DFT results

At the r2SCAN+rVV10//rev-vdW-DF2 level, BF<sub>3</sub>* → BF<sub>2</sub>* + F* on Ru(0001) (remark: not checked against measurements) shows a ΔE<sub>r</sub> (each adsorbed species calculated separately) of 0.38 eV.
According to optB88-vdW//r2SCAN+rVV10, the reaction [CH3S]* + Mo(CO)6 → [CH3S]Mo(CO)5* + CO at a full inhibitor layer of methanethiol (bound by MeSH → CH3S* + ½ H2; 7.8 per nm²), less one molecule per cell, on bare Mo(110) (1.54 nm² cell) (remark: not checked against measurements) has a reaction energy to the adsorbed products, relative to the separated reactants of 0.15 eV.